DFT results

crystal & case & theory & remark & result \\
\hline
an isolated pair of neutral Ti and V atoms & lowest electronic state found, spin-unrestricted & scalar-relativistic CCSD(T) & less sure, as one determinant describes the pair poorly; unlike r2SCAN's & N↑ − N↓ at 1.6 Å separation 1 \\
isolated system of one neutral selenium atom and one neutral molybdenum atom & lowest unrestricted SCF solution located & scalar-relativistic Hartree-Fock & unlike r2SCAN's & N↑ − N↓ at 0.3 Å separation 2; N↑ − N↓ at 0.6 Å separation 2; N↑ − N↓ at 0.8 Å separation 2; N↑ − N↓ at 0.9 Å separation 2; N↑ − N↓ at 1 Å separation 2; N↑ − N↓ at 1.1 Å separation 2 \\
isolated system of one neutral magnesium atom and one neutral technetium atom & lowest unrestricted SCF solution located & scalar-relativistic r2SCAN & - & N↑ − N↓ at 0.2 Å separation 1; N↑ − N↓ at 0.25 Å separation 1; N↑ − N↓ at 0.3 Å separation 1; N↑ − N↓ at 0.35 Å separation 1; N↑ − N↓ at 0.4 Å separation 1; N↑ − N↓ at 0.45 Å separation 1 \\
an isolated pair of neutral Cr and Br atoms & lowest electronic state found, spin-unrestricted & scalar-relativistic r2SCAN & - & N↑ − N↓ at 2 Å separation 5 \\
isolated system of one neutral niobium atom and one neutral tantalum atom & lowest unrestricted SCF solution located & scalar-relativistic r2SCAN & - & N↑ − N↓ at 0.8 Å separation 0.00; N↑ − N↓ at 0.9 Å separation 0.00; N↑ − N↓ at 1 Å separation 0.00; N↑ − N↓ at 1.1 Å separation 0.00; N↑ − N↓ at 1.2 Å separation 0.00; N↑ − N↓ at 1.3 Å separation 0.00 \\
isolated system of one neutral magnesium atom and one neutral lead atom & lowest unrestricted SCF solution located & scalar-relativistic r2SCAN & - & N↑ − N↓ at 0.25 Å separation 0.00; N↑ − N↓ at 0.3 Å separation 0.00; N↑ − N↓ at 0.35 Å separation 0.00; N↑ − N↓ at 0.4 Å separation 0.00; N↑ − N↓ at 0.45 Å separation 0.00; N↑ − N↓ at 0.5 Å separation 0.00 \\
isolated Ne⁰–Ne⁰ atom pair & lowest unrestricted SCF solution located & scalar-relativistic r2SCAN & - & N↑ − N↓ at 0.4 Å separation 2; N↑ − N↓ at 0.45 Å separation 0.00; N↑ − N↓ at 0.5 Å separation 0.00; N↑ − N↓ at 0.6 Å separation 0.00; N↑ − N↓ at 0.7 Å separation 0.00; N↑ − N↓ at 0.8 Å separation 0.00 \\
isolated system of one neutral magnesium atom and one neutral rhenium atom & lowest unrestricted SCF solution located & scalar-relativistic r2SCAN & - & N↑ − N↓ at 0.25 Å separation 1; N↑ − N↓ at 0.3 Å separation 1; N↑ − N↓ at 0.35 Å separation 1; N↑ − N↓ at 0.4 Å separation 1; N↑ − N↓ at 0.45 Å separation 1; N↑ − N↓ at 0.5 Å separation 1 \\
isolated system of one neutral chromium atom and one neutral strontium atom & lowest unrestricted SCF solution located & scalar-relativistic MP2 & unlike r2SCAN's & N↑ − N↓ at 1.2 Å separation 2; N↑ − N↓ at 1.3 Å separation 2; N↑ − N↓ at 1.6 Å separation 2; N↑ − N↓ at 2 Å separation 6; N↑ − N↓ at 2.2 Å separation 6 \\
isolated system of one neutral sulfur atom and one neutral bismuth atom & lowest unrestricted SCF solution located & scalar-relativistic ωB97M-V & unlike r2SCAN's & N↑ − N↓ at 0.6 Å separation 1 \\
isolated system of one neutral phosphorus atom and one neutral bismuth atom & lowest unrestricted SCF solution located & scalar-relativistic LDA & unlike r2SCAN's & N↑ − N↓ at 0.45 Å separation 2 \\
isolated Si⁰–Si⁰ atom pair & lowest unrestricted SCF solution located & scalar-relativistic r2SCAN & - & N↑ − N↓ at 0.15 Å separation 2; N↑ − N↓ at 0.2 Å separation 2; N↑ − N↓ at 0.25 Å separation 2; N↑ − N↓ at 0.4 Å separation 2; N↑ − N↓ at 0.45 Å separation 2; N↑ − N↓ at 0.6 Å separation 0.00 \\
isolated system of one neutral iron atom and one neutral tellurium atom & lowest unrestricted SCF solution located & scalar-relativistic ωB97M-V & unlike r2SCAN's & N↑ − N↓ at 1 Å separation 0.00; N↑ − N↓ at 1.5 Å separation 4 \\
isolated system of one neutral beryllium atom and one neutral calcium atom & lowest unrestricted SCF solution located & scalar-relativistic Hartree-Fock & unlike r2SCAN's & N↑ − N↓ at 0.35 Å separation 2; N↑ − N↓ at 0.4 Å separation 2; N↑ − N↓ at 2.6 Å separation 0.00 \\
isolated system of one neutral lithium atom and one neutral scandium atom & lowest unrestricted SCF solution located & scalar-relativistic ωB97M-V & unlike r2SCAN's & N↑ − N↓ at 0.15 Å separation 2 \\
an isolated pair of neutral Kr and Sb atoms & lowest electronic state found, spin-unrestricted & scalar-relativistic r2SCAN & - & N↑ − N↓ at 1.3 Å separation 1; N↑ − N↓ at 1.4 Å separation 1; N↑ − N↓ at 1.5 Å separation 1; N↑ − N↓ at 1.6 Å separation 1; N↑ − N↓ at 1.8 Å separation 1; N↑ − N↓ at 2 Å separation 1 \\